Crystal; Space group; System; Theory; Volume [Å³/atom]
Ruddlesden-Popper SnSr2O4; I4/mmm, #139; -1.2% biaxial strain in the (100) plane; DFT-PBEsol; 14.6